Computed values

A two-dimensional (2D) nanosheet of Sb₂S₃ in P2₁/m, No. 11 (1 layer) was studied in rVV10, where its mean electron mass equals 0.17 electron masses. Within r2SCAN, InGaAlP₃ in Cmc2₁, No. 36 (remark: doubtful) is found to have a mean electron mass of 0.22 electron masses. Within HISS+SOC, SrAgBiSe₃ in P2₁/m, No. 11 is found to have a mean electron mass of 0.30 electron masses. Sr₂ZnPAs in P2₁/m, No. 11 was studied in SOGGA, where its mean electron mass equals 0.10 electron masses. Within AK13, Mg₂Sn₃O₈ in C2/m, No. 12 is found to have a mean electron mass of 0.45 electron masses. Within rev-vdW-DF2, a two-dimensional (2D) nanosheet of LiO₂Cl in P4₂/ncm, No. 138 (2 layers) is found to have a mean electron mass of 0.96 electron masses. Al2GeTe in I-42d was studied in PBEsol (remark: doubtful), where its mean electron mass equals 0.32 electron masses. Within rev-vdW-DF2, a two-dimensional (2D) nanosheet of ordered Zr₀.₅Ti₀.₅S₂ in P2/m, No. 10 (2 layers) is found to have a mean electron mass of 0.45 electron masses. Pb₄CdSeS₂Te₂ in C2/m, No. 12 was studied in PBEsol (remark: doubtful), where its mean electron mass equals 0.19 electron masses. Within r2SCAN, CsAuS₂ in P4/mbm, No. 127 is found to have a mean electron mass of 0.61 electron masses. Within LDA, BiNO₄ in Aem2, No. 39 is found to have a mean electron mass of 0.75 electron masses. Ca₃SnPb₂Hg₃O₆Cl₆ in Cm, No. 8 was studied in PBEsol, where its mean electron mass equals 0.69 electron masses. SrCaGeS4 in Fdd2 was studied in PBEsol, where its mean electron mass equals 0.62 electron masses. Within r2SCAN+rVV10, MgCdZn2Te4 in P3m1 is found to have a mean electron mass of 0.13 electron masses. ordered BaMg₂Sb₀.₅As₀.₅Bi in Cm, No. 8 was studied in GAM (remark: doubtful: the gap is so narrow that the bands may be inverted), where its mean electron mass equals 0.05 electron masses. A two-dimensional (2D) nanosheet of ScSCl in Pmmn, No. 59 (3 layers) was studied in rev-vdW-DF2 (remark: doubtful), where its mean electron mass equals 0.81 electron masses. ordered CsK₀.₅Rb₀.₅As₃ in Fmm2, No. 42 was studied in HSE12, where its mean electron mass equals 1.20 electron masses. Mg₂NbIr in F4̄3m, No. 216 was studied in r2SCAN+rVV10, where its mean electron mass equals 0.24 electron masses. SrTeH₆ in C2/m, No. 12 was studied in r2SCAN (remark: doubtful), where its mean electron mass equals 0.30 electron masses. ordered In₀.₂Al₀.₈P₀.₄As₀.₆ in Imm2, No. 44 was studied in TASK, where its mean electron mass equals 0.39 electron masses. Within r2SCAN, ordered Cu₂ZnGeS₂Te₁.₅Se₀.₅ in P1, No. 1 is found to have a mean electron mass of 0.09 electron masses. Within HSE06, BeCdHgTe₃ in Cm, No. 8 is found to have a mean electron mass of 0.11 electron masses. IrSiTe in P2₁/c, No. 14 was studied in TASK, where its mean electron mass equals 1.20 electron masses. Within WC, ordered In₀.₅Al₀.₂₅Ga₀.₂₅Se in P1, No. 1 is found to have a mean electron mass of 0.17 electron masses.